Computed values

When the reaction SbH3(g) → SbH2* + H* (dissociative adsorption) at the two atoms of one dimer (bare Si and bare Si) on clean Si(001)-(2×1) (2.36 nm² simulation cell) is calculated with RPBE//r2SCAN+rVV10 (remark: not checked against measurements), the adsorption energy before reaction (negative if bound) is -0.36 eV and the reaction energy (from the separated reactants to the product) is -1.98 eV.
When the etch step (*O)2Si(CH3)2 + H2O(g) → (*O)2Si(CH3)(OH) + CH4(g) (H2O replacing CH3) on amorphous SiO2 with 4.1 × 10¹⁴ Si-CH3 groups/cm² (1.45 nm² slab cell, reaction at the Si with starting bonds of 1.64 and 1.65 Å to O and 1.84 and 1.85 Å to C, of which the 1.85 Å one is cleaved) is calculated with HSE06-D3(BJ)//r2SCAN+rVV10 (remark: not checked against measurements; one patch of a glass that a learned potential made; one site of one small amorphous model), the adsorption energy before reaction (negative if bound) is -0.34 eV and the reaction energy (from the separated reactants to the separated products, at the best site found) is -1.77 eV.